DFT results

| compound | space group | theory | result |
|---|---|---|---|
| Pb2SiSe4 | P21/c | r2SCAN+rVV10 | G 12 GPa; Young's modulus E 29 GPa |
| Cd2Mg2Te3Se | P-4m2 | HSE06 | calculated smallest direct gap 2.09 eV; calculated E_gap with SO coupling 1.81 eV |
| (011) TiZr2N surface | Immm | r²SCAN | specific surface energy 2.18 J/m2 |
| Ca2TiO4 | P4122 | r²SCAN | E_form -3.33 eV atom⁻¹ |
| InHf2C MAX phase | - | GGA-PBEsol | E_form -0.77 eV atom⁻¹ |
| In4Sc2O9 | P-3c1 | HSE06 | calculated band gap 4.01 eV |
| NbInSrBaO6 | F-43m | r2SCAN+rVV10 | ρ_calc 6.33 g/cm^3; energy relative to the most stable decomposition products 24 meV/atom; atomization energy per atom 6.02 eV atom⁻¹ |
| Ta2TiSe4 | C2/m | r2SCAN+rVV10 | mean atomic volume 19.7 Å^3/atom |